1. gaseous Ni(acac)Cl, acac: acetylacetonate: PW6B95-D3(BJ)//ωB97X-D3(BJ) (remark: the singlet is spin-contaminated, so the true gap may be twice this) singlet–triplet gap (ES − ET) 33.9 kJ mol⁻¹
2. a free-standing (110) film of 4 cation layers cut from rutile (P42/mnm) TiO2, 2×1 cell, with 2 H2O taken up on each face per 38 Å² cell: r2SCAN+rVV10 (remark: this method missed its lab check) γ_surf (mean of both faces, relative to the crystal and free H2O at 0 K) -0.12 J m-2, E_ads per H2O on the clean slab (negative if exothermic) -1.143 eV
3. CaF2-type NiSi2, Ge_{Si} defect: RPBE (remark: not checked against measurements) elastic dipole P, with Pij = P δij (positive for expansion of the host) 3.4 eV
4. Br-covered Ag(111) (0.9 Br atoms per nm² on the terrace), etch step *AgBr + *Br → AgBr2(g) (the Ag is an adatom, and takes Br from the terrace), 1.15 nm² cell: RPBE//r2SCAN+rVV10 (remark: not checked against measurements; the open-shell product is less sure) overall energy barrier, desorption included (largest energy rise from any state to any later state) 1.80 eV
5. TaC in Fm-3m, diffusion of interstitial B: r2SCAN+rVV10 + harmonic transition-state theory on rescaled r2SCAN geometries and vibrations (remark: not checked against measurements; most of the impurity would be trapped at vacancies, so a measured diffusivity would be lower) log₁₀ D (D in m²/s) at 100 °C -24.7, log₁₀ D (D in m²/s) at 400 °C -16.7, log₁₀ D (D in m²/s) at 800 °C -13.1, diffusion activation energy Q (from the slope of the Arrhenius plot at 400 °C) 1.32 eV, base-10 logarithm of the Arrhenius prefactor for diffusion in m²/s at 400 °C -6.9
6. diamond-cubic Ge in Fd-3m, Mg on Ge's site, charge -2, no free-carrier scattering, 1e20 defects/cm³: r2SCAN + T-matrix and Boltzmann transport (remark: this method missed its lab check on dopants that give free carriers) mean rate of pure mass-difference scattering of phonons by defects at 0.5 THz 0.0047 ns⁻¹, mean rate of pure mass-difference scattering of phonons by defects at 1 THz 0.079 ns⁻¹, mean rate of pure mass-difference scattering of phonons by defects at 1.5 THz 0.46 ns⁻¹, mean rate of pure mass-difference scattering of phonons by defects at 2 THz 2.9 ns⁻¹, mean rate of pure mass-difference scattering of phonons by defects at 3 THz 18 ns⁻¹, mean rate of pure mass-difference scattering of phonons by defects at 4 THz 21 ns⁻¹
7. TiSi in Pnma, randomly placed Ti vacancies, 12.0 per 100 lattice sites, or 24% of the Ti sites: r2SCAN on PBEsol geometries electronic density of states at the Fermi energy, N(EF) 0.52 states/(eV atom)
8. HBr/wz-ZnO(10-10) adsorption system (0.7 molecules nm⁻², initially bare surface), 1.34 nm² cell: HSE06//r2SCAN+rVV10 energy of the slab's highest occupied electronic state, with the vacuum level at zero -6.86 eV, E_CBM − E_vac of the slab -4.30 eV
9. ordered Hf0.5Zr0.5O2 in Pc, Y_{Zr}–H_{i} pair, polar orthorhombic phase, Hf and Zr in alternate (001) planes, charge 0, atom: O with 1 H at 0.98 Å, 2 Hf at 2.14 to 2.22 Å and 1 Y at 2.41 Å, 1.0 Å from the defect: PBEsol ΔSCF on r2SCAN geometries (remark: such values missed their lab check) O 1s BE shift referenced to the same crystallographic site in the pristine host 2.17 eV, O 1s BE shift referenced to the mean over O sites in the pristine host 1.94 eV
10. amorphous In-Ga-Zn-O (In:Ga:Zn = 2:3:1), O atom (neighbours Ga at 1.91 Å (which has 4 O), Zn at 2.08 Å (4 O), In at 2.25 Å (5 O), In at 2.31 Å (5 O); 2.26 Å from the defect) at an O vacancy (charge +2; the missing O was bonded to 1 In and 2 Ga; nearest metals In at 2.2 Å, Ga at 2.2 Å, Ga at 2.3 Å, In at 3.4 Å and Zn at 3.4 Å): r2SCAN (remark: not checked against measurements; a learned potential made the glass; without the cell's charged background, about 0.2 eV higher per unit of positive charge; with the core hole its sign may differ) O 1s binding energy shift in the initial-state approximation, relative to the O mean in the pristine film 0.73 eV, initial-state contribution to the O 1s binding energy shift, referenced to the same atom with no defect present 1.07 eV
11. Si(100)-(2×1), with one OH and one H on each dimer, and every OH on the same side of the row, N atom (in C6H16HfN2; bonded to 2 C and Hf; one of 2 alike) of the adsorbed product of the step O-H* + O-Hf(NEtMe)3* → (O)2Hf(NEtMe)2* + HNEtMe (earlier: Hf(NEtMe)4 binds at O-H and loses NEtMe as HNEtMe), coverage 0.85 per nm²: HSE06 ΔSCF on r2SCAN+rVV10 geometries (remark: not checked against measurements; the product may have lower forms) N 1s core-level shift relative to N bonded to 2 C and one Hf in gas-phase Hf(NEtMe)4 -0.46 eV
12. Al2O3 in R-3c, corundum-type structure, in shear on (0001) along [-1100], other stresses relaxed: PBEsol (remark: past the first instability in r2SCAN) true stress in shear at 21% strain 22.7 GPa, true stress in shear at 22.5% strain 22.9 GPa, true stress in shear at 24.5% strain 22.5 GPa, true stress in shear at 28% strain 19.1 GPa
13. Ru(0001) with one hcp-bound O atom per four top-layer Ru atoms (2×2 periodicity), Cl atom (bonded to Mo, and to Ru of the surface; one of 2 alike) of intact adsorbed MoO2Cl2, coverage 0.99 per nm²: RPBE ΔSCF on r2SCAN+rVV10 geometries (remark: its lab check passed, but had no case like this; at best metastable, as a reacted form is lower) BE(Cl 2p3/2) relative to the Fermi edge with single-line experimental calibration 198.41 eV
14. first transition state in the aqueous cleavage of the Si-C bond of Si(OH)3-CH2NH2 (a cluster model of a low-k film, as made or after a plasma) by F⁻, 3 further explicit waters, etchant at 1 mol/L, associative path; at this point: Si-F forms: B3LYP-D4/C-PCM Si–C_LG distance (LG: leaving group) 1.937 Å, imaginary frequency magnitude 185 1/cm, silicon–fluorine separation along the forming bond 2.110 Å, angle between the forming bond and the leaving-group bond 168 °
15. Pt2B in P63/mmc, r2SCAN structure: r2SCAN (remark: the lattice has imaginary phonons at 295 K in one or more functionals) specific Sharvin conductance, (0001) plane 0.733 ×10¹⁵ S/m², specific Sharvin conductance, (10-10) plane 0.868 ×10¹⁵ S/m², specific Sharvin conductance, (11-20) plane 0.900 ×10¹⁵ S/m², specific Sharvin conductance, (10-11) plane 0.871 ×10¹⁵ S/m²
16. GaN in F-43m, slip by 1/2[1-10] on the (110) plane: HSE06 on r2SCAN geometries (remark: not checked against measurements) unstable stacking-fault energy, relaxed only along the normal 3232 mJ/m²